Calculated properties

With r2SCAN on r2SCAN+rVV10 geometries, we obtain for a surface Ni atom (bonded to 4 Si, and to C of the adsorbate; 0.2 Å above the adsorbate-free surface's top heavy atom) beside intact adsorbed Cr(CO)6 on clean NiSi(010) (Pnma setting, b the shortest axis) (θ = 0.89 nm⁻²) (remark: the thin slab distorts; the surface is metastable, as it has a lower form; at best metastable, as a reacted form is lower) a ground-state q$_{Bader}$(Ni) of -0.24 e and a final-state partial charge on Ni from Bader analysis, including the charge of the core hole of 0.07 e.